| Crystal | System | Method | Remark | Result |
|---|---|---|---|---|
| α-cristobalite SiO2(101) with 4.9 single silanols per nm² | Hf atom (in C6H19AlHfN3O2; bonded to O and 3 N) of the adsorbed product of the step Al-O-H* + Hf(NMe2)4 → Al-O-Hf(NMe2)3* + HNMe2 (earlier: AlMe3 monomer binds at O-H and loses Me as CH4, then H2O replaces the grafted group's Me with OH, releasing CH4 (twice)), coverage 0.61 per nm² | PBEsol ΔSCF on r2SCAN+rVV10 geometries | its lab check passed, but had no case like this; its calibration, in a metal, may not carry over; the product may have lower forms; less sure for a transition metal in a compound | binding energy E_b of the hafnium 4f7/2 level with respect to the vacuum level of the surface without adsorbates (calibrated to one measured line) 20.53 eV |
| (010) β-Ga2O3 hydroxylated to 5.8 bridging and 5.8 terminal OH/nm² | Hf atom (in Cl3Hf; bonded to 3 Cl, and to 3 O of the surface) of the adsorbed product of the step O-H* + HfCl4 → O-HfCl3* + HCl, coverage 0.73 per nm² | r2SCAN ΔSCF on r2SCAN+rVV10 geometries | its lab check passed, but had no case like this; its calibration, in a metal, may not carry over; the product may have lower forms; less sure for a transition metal in a compound | binding energy E_b of the hafnium 4f7/2 level with respect to the vacuum level of the surface without adsorbates (calibrated to one measured line) 22.39 eV |
| bare, unpassivated (001) surface of the monoclinic polymorph of HfO2 | surface Hf atom (bonded to 6 O, and to O of the adsorbate; 1.1 Å below the adsorbate-free surface's top heavy atom) beside intact adsorbed EtOH, coverage 0.95 per nm² | PBEsol ΔSCF on r2SCAN+rVV10 geometries | its lab check passed, but had no case like this; the surface is metastable, as it has a lower form; its calibration, in a metal, may not carry over; at best metastable, as a reacted form is lower; less sure for a transition metal in a compound | binding energy E_b of the hafnium 4f7/2 level with respect to the vacuum level of the surface without adsorbates (calibrated to one measured line) 21.87 eV |
| β-Si3N4(0001) (6.0 NH2/nm², 6.0 NH/nm²) | Hf atom (bonded to 4 O, and to N of the surface) of intact adsorbed Hf(OEt)4, coverage 0.67 per nm² | HSE06 ΔSCF on r2SCAN+rVV10 geometries | its lab check passed, but had no case like this; its calibration, in a metal, may not carry over; less sure for a transition metal in a compound | binding energy E_b of the hafnium 4f7/2 level with respect to the vacuum level of the surface without adsorbates (calibrated to one measured line) 20.09 eV |
| Si(100)(2×1) with 0.5 ML OH and 0.5 ML H paired on each dimer, with OH confined to one side of the row | Hf atom (bonded to 4 Br, and to O of the surface) of intact adsorbed HfBr4, coverage 0.85 per nm² | HSE06 ΔSCF on r2SCAN+rVV10 geometries | its lab check passed, but had no case like this; its calibration, in a metal, may not carry over; less sure, as electrons probably drifted into a level that the hole pulls down; less sure for a transition metal in a compound | binding energy E_b of the hafnium 4f7/2 level with respect to the vacuum level of the surface without adsorbates (calibrated to one measured line) 21.88 eV |
| 0.5 ML O(3-fold hollow)/Mo(110)-(2×1) | Hf atom (in C6H18HfN3; bonded to 3 N, and to 2 O of the surface) of reacted Hf(NMe2)4 (split into C6H18HfN3 (on Mo and O) and C2H6N (on Mo)), coverage 0.89 per nm² | PBEsol ΔSCF on r2SCAN+rVV10 geometries | its lab check passed, but had no case like this; its calibration, in a metal, may not carry over; other products may be lower; less sure for a transition metal in a compound | Hf 4f7/2 core-level binding energy (CLBE, Fermi-level reference, aligned to one measured peak) 15.26 eV |
| amorphous Ta2O5 with 4.7 OH per nm² | Hf atom (in Cl2HHfO; bonded to O and 2 Cl, and to 3 O of the surface) of the adsorbed product of the step O-HfCl3* + H2O → O-HfCl2(OH)* + HCl (earlier: HfCl4 binds at O-H and loses Cl as HCl), coverage 0.79 per nm² | PBEsol ΔSCF on r2SCAN+rVV10 geometries | its lab check passed, but had no case like this; one small patch, and a learned potential made the glass; the surface is metastable, as it has a lower form; its calibration, in a metal, may not carry over; the product may have lower forms; less sure for a transition metal in a compound | binding energy E_b of the hafnium 4f7/2 level with respect to the vacuum level of the surface without adsorbates (calibrated to one measured line) 21.29 eV |